Simulation summary

In3Ga2Sn3 [Immm]; r²SCAN; lightness in the CIE L*a*b* color space: 95; CIELAB a*: 0.00; b* (CIELAB color): -1; CIE 1976 a,b chroma: 1